Formula; Space group; Case; Functional; Remark; Mean atomic volume [Å3/atom]
MnNiTe2O8; No. 164; -; hybrid DFT (HSE06); doubtful: the run may have ended in a false, metastable or unconverged electronic or spin state; 13.2
Sr2MgGeN; No. 11; -; vdW-DF2; -; 26.3
K2H4CoTe2O10; P-1; -; N12; -; 13.3
CSe2; No. 136; at 3 GPa; HSE06+D3; -; 24.8